{"compound": "α-cristobalite SiO2(101) with 2.4 OSiMe3 and 2.4 OH per nm²", "system": "band of the antisymmetric Si-O stretch of O bonded to two Si (the lower in wavenumber of 2 such; 3 modes per cell), 1.6 nm² cell", "method": "r2SCAN+rVV10", "remark": "such values missed their lab check in r2SCAN+rVV10; one of several forms of this termination", "lowest harmonic frequency in the band [cm^-1]": 1043, "position of the band's highest-lying mode in the harmonic approximation [cm^-1]": 1080, "vibrational wavenumber (harmonic, probing field normal to the surface) [cm^-1]": 1073, "IR frequency in the harmonic approximation, with the E-field along the surface [cm^-1]": 1056}
{"compound": "the intermediate in the aqueous cleavage of the Si-O bond of Si(OSi(OH)3)2F-OSi(OH)3 (a cluster model of SiO2) by OH⁻", "system": "3 further explicit waters, etchant at 1 mol/L, associative path; at this point: adduct", "method": "ωB97M-V/SMD//B3LYP-D4", "Wiberg bond index (WBI) for the Si-O bond to the departing group": 0.55, "IAO-derived charge of the silicon center [e]": 1.92, "IAO-derived partial atomic charge on the O being displaced [e]": -1.03}
{"compound": "bare Ru(0001)", "system": "N atom (bonded to 2 C and Si) of intact adsorbed SiH3(NiPr2), coverage 0.99 per nm²", "method": "RPBE ΔSCF on r2SCAN+rVV10 geometries", "remark": "its lab check passed, but had no case like this; at best metastable, as a reacted form is lower", "binding energy of the N 1s photoemission line (zero at the Fermi level, calibrated using one measured line) [eV]": 398.23}
{"compound": "a-GaZnO (Ga:Zn = 1:5)", "system": "O atom (neighbours Ga at 1.83 Å (which has 4 O), Zn at 1.91 Å (2 O), Zn at 1.95 Å (4 O); 3.79 Å from the defect) at an O vacancy holding one H (charge 0; as H on metal; the missing O was bonded to 4 Zn; nearest metals Zn at 1.7 Å, Zn at 2.1 Å, Zn at 2.2 Å, Zn at 2.7 Å and Ga at 3.2 Å)", "method": "LAK on r2SCAN geometries", "remark": "not checked against measurements; a learned potential made the glass; it may ionize in a larger cell; this form is never the stable one in HSE06", "A_iso(¹⁷O) [MHz]": -70.6, "principal value of A(¹⁷O) with the smallest magnitude [MHz]": -64.8, "¹⁷O hyperfine principal value (intermediate in magnitude) [MHz]": -65.0, "¹⁷O hyperfine principal value (largest in magnitude) [MHz]": -82.0}
{"compound": "clean Si-Co-Si trilayer-terminated CoSi2(111)", "system": "reacted NF3 (split into N (on Co and Si) and 3 × F (on Si)), coverage 0.91 per nm²", "method": "r2SCAN on r2SCAN+rVV10 geometries", "remark": "other products may be lower", "work function with the adsorbate present [eV]": 5.66}
{"compound": "gas-phase reaction NbCl5 + SiH4 → NbHCl4 + SiH3Cl", "method": "PBE0-D3(BJ)", "remark": "not checked against measurements", "reaction enthalpy change, ΔH_rxn (298 K) [kJ mol⁻¹]": 20.9, "ΔS(298 K, 1 bar) for the reaction [J/(mol K)]": 28}
{"compound": "indium and tantalum co-doped tetragonal-phase Hf0.5Zr0.5O2 (P42/nmc), at 3.12% and 3.12% of cation sites, respectively", "system": "stress-free, one quasi-random Hf15Zr15InTaO64 cell", "method": "r2SCAN+rVV10", "remark": "not checked against measurements; the cell is held, and may deform if free", "mean electronic dielectric constant": 4.94}
{"compound": "diamond cubic Si", "space_group": "Fd-3m", "system": "Ag on Si's site next to interstitial H, net spin 1 μB at charge +1 and 2 μB at charge 0", "method": "HSE06 + one-dimensional multiphonon theory", "remark": "the spin is unsure; from an extrapolated curve; such values missed their lab check badly, and real capture can be far faster", "σp (direct multiphonon, 300 K, q = 0) [cm²]": 1.4e-14, "σp (direct multiphonon, 150 K, q = 0) [cm²]": 1.3e-14, "σp (direct multiphonon, 450 K, q = 0) [cm²]": 1.3e-14, "direct multiphonon rate coefficient for hole capture at room temperature into the defect with initial charge q = 0 [cm³/s]": 2.2e-07, "activation energy of the hole capture cross section near 300 K for charge state 0 [eV]": 0.00}
{"compound": "HNO3(ads) on clean Cu(111)", "system": "coverage 1.14 per nm², intact", "method": "r2SCAN+rVV10", "remark": "this method missed its lab check; at best metastable, as a reacted form is lower in r2SCAN+rVV10", "adsorption energy E_ads (negative = exothermic) [eV]": -0.70}
{"compound": "GaN", "system": "N interstitial, charge +2, spin 1/2, about C1 symmetry, nucleus: Ga with 4 N at 1.87 to 2.12 Å, 2.12 Å from the atom with the most spin", "method": "r2SCAN on HSE06 geometries", "⁶⁹Ga quadrupole coupling constant [MHz]": 86.5, "net spin within the atom's Voronoi cell [electrons]": 0.002}
{"compound": "a-InGaO (In:Ga = 1:2)", "system": "O atom (bonded to 1 In and 2 Ga; to 2 Ga without the defect; 2.81 Å from the defect) at an O vacancy (charge 0; the missing O was bonded to 2 In and 2 Ga; nearest metals Ga at 1.5 Å, In at 1.9 Å, In at 2.3 Å, Ga at 2.5 Å and Ga at 3.4 Å)", "method": "r2SCAN", "remark": "not checked against measurements; a learned potential made the glass; with the core hole its sign may differ", "initial-state O 1s core-level binding energy shift relative to the O average in the defect-free film [eV]": -0.55, "initial-state ΔBE(O 1s) vs. the same atom without the defect [eV]": -0.24}
{"compound": "OH-terminated m-HfO2(-111) (terminal OH: 2.3 nm⁻², bridging OH: 2.3 nm⁻²)", "system": "surface Hf atom (bonded to 6 O, and to Cl of the adsorbate; 1.5 Å below the adsorbate-free surface's top heavy atom) beside reacted HCl (split into Cl (on Hf) and H (on O)), coverage 0.76 per nm²", "method": "r2SCAN ΔSCF on r2SCAN+rVV10 geometries", "remark": "its lab check passed, but had no case like this; other products may be lower; less sure for a transition metal in a compound", "Hf 4f7/2 binding energy shift relative to the substrate peak [eV]": 0.08, "initial-state part of BE(Hf 4f7/2) − BE(substrate Hf 4f7/2) [eV]": 0.01, "Hf 4f7/2 core-level shift from the substrate line (final-state part only) [eV]": 0.07}
{"compound": "amorphous mixed oxide of indium, gallium and zinc in the atomic proportions 1:3:6", "system": "O atom (neighbours Ga at 1.86 Å (which has 4 O), Ga at 1.86 Å (4 O), Zn at 2.06 Å (4 O); 2.3 Å from the defect) at an O vacancy (charge +2; the missing O was bonded to 1 In, 1 Ga and 1 Zn; nearest metals Ga at 2.3 Å, Zn at 2.4 Å, In at 2.5 Å, Ga at 2.7 Å and Zn at 3.2 Å)", "method": "LAK on r2SCAN geometries", "remark": "such values missed their lab check; a learned potential made the glass", "C_Q(¹⁷O) [MHz]": -3.75, "electric field gradient asymmetry parameter": 0.64}
{"compound": "gas-phase reaction SiF3(OiPr) → SiF3(OH) + propene", "method": "ωB97M-V//PBE0-D3(BJ)", "remark": "not checked against measurements", "Δ‡H at 298 K (one step) [kJ mol⁻¹]": 221.9, "Gibbs free energy of activation at 298 K and 1 bar (one step) [kJ mol⁻¹]": 220, "Gibbs free energy of activation at 500 K and 1 bar (one step) [kJ mol⁻¹]": 219, "Gibbs free energy of activation at 700 K and 1 bar (one step) [kJ mol⁻¹]": 217}
{"compound": "an O vacancy near the interface of amorphous HfO2 on amorphous InGaZnO4", "system": "4.3 Å into the amorphous HfO2 from interface 1, at a site bonded to 3 Hf", "method": "HSE06", "remark": "one site in one model; one charge is only metastable; a nearby site is lower; a lower state of another sort isn't counted; includes a wider rearrangement of the stack; a charge may be bound only by the small cell; a lower structure may be missing; this method missed its lab check; includes rebonding", "ΔQ between the relaxed geometries of charge states +2 and 0 [amu^½ Å]": 21.5}
{"compound": "amorphous InGaZnO4 with a low mass density of 5.53 g cm⁻³", "system": "O atom (bonded to 2 In and 1 Ga; 3.99 Å from the defect) at interstitial H (charge -1; as H on metal; nearest metals Ga at 1.5 Å, Ga at 2.5 Å, Ga at 2.6 Å, Zn at 3.2 Å and Ga at 3.4 Å)", "method": "HSE06 on r2SCAN geometries", "remark": "such values missed their lab check; a learned potential made the glass; usually not the lowest form at this charge; includes a lasting rearrangement of the glass", "C_Q(¹⁷O) [MHz]": 4.06}